Calculated properties

## amorphous HfO$_2$ with 6.7 OH/nm², reaction [C4H9S]* + HfCpCl3 → Cl* + [C4H9S]Hf(C5H5)Cl2 (HfCpCl3 = trichloro(cyclopentadienyl)hafnium) at a full inhibitor layer of butanethiol (bound by BuSH + OH* → C4H9S* + H2O; 3.3 per nm²), lateral cell area: 1.19 nm²
optB88-vdW//r2SCAN+rVV10 results
remark: not checked against measurements; from a constrained structure, not a true saddle; one patch of a glass that a learned potential made; the constraint may raise the top; the products lie above the transition state
apparent activation energy relative to the separated reactants: -0.34 eV

## pristine (100) surface of TiN, reaction [C8H17O3P]H* + MoCl5 → [C8H17O3P]MoCl4* + HCl at a full inhibitor layer of octylphosphonic acid (bound by OctPO3H2 → PC8H18O3* + ½ H2; 5.0 per nm²), lateral cell area: 1.78 nm²
optB88-vdW//r2SCAN+rVV10 results
remark: not checked against measurements; a higher saddle may lie on the way
apparent activation energy relative to the separated reactants: 0.55 eV